Simulation summary

Calculations on a Zn atom (bonded to 4 O; 3.38 Å from the defect) at an O vacancy holding one H (charge +1; as H on metal; the missing O was bonded to 2 In and 1 Zn; nearest metals In at 2.1 Å, In at 2.1 Å, Zn at 2.7 Å, Zn at 3.6 Å and Zn at 3.6 Å) in low-density amorphous structure of InGaZnO$_{4}$ at 5.53 grams per cubic centimetre with r2SCAN (remark: such values missed their lab check; a learned potential made the glass) yield a ⁶⁷Zn quadrupolar coupling constant C_Q of -20.1 MHz and an electric field gradient asymmetry parameter of 0.39. With r2SCAN, we obtain for SiO$_{2}$ (space group P3$_{1}$21) (α-quartz structure, uniaxial strain perpendicular to the (11$\bar{2}$0) plane, in-plane lattice parameters fixed) an in-plane normal stress component parallel to [1$\bar{1}$00] at the stress maximum (positive if tensile) of 9.11 GPa, an in-plane normal stress perpendicular to [1$\bar{1}$00] at maximum stress (tension positive) of 13.4 GPa, a smallest silicon–oxygen separation at maximum stress between atoms that were neighbours at zero strain of 1.66 Å and a d$_{max}$(Si–O) at peak stress over pairs that are neighbors at zero strain of 1.83 Å.